ordered Cd$_{0.75}$Zn$_{0.25}$Te (Pmm2) by GLLB-SC → theoretical energy band gap 1.37 eV
β-arsenic(III) telluride (R-3m), -1.5% uniaxial strain along [0001] by HSE06+D3(BJ) → theoretical energy band gap 0.20 eV [lab value: unstrained As2Te3 (monoclinic, C2/m): band gap = 1.0 eV (0 K)]